crystal & system & theory & remark & C 1s BE (vs. E$_{vac}$ of the adsorbate-free surface, one-point calibration to experiment) [eV] \\
\hline
α-quartz SiO$_2$(0001) with a geminal silanol surface concentration of 9.7 × 10¹⁴ cm⁻² & C atom (in C12H33N4Zr; bonded to 3 H and N; one of 4 alike) of reacted Zr(NEtMe)4 (turned into C12H33N4Zr (with H from the slab, on O)), adsorbed at a surface density of 0.70 × 10¹⁴ per cm² & PBEsol ΔSCF on r2SCAN+rVV10 geometries & its lab check passed, but had no case like this; other products may be lower & 290.64 \\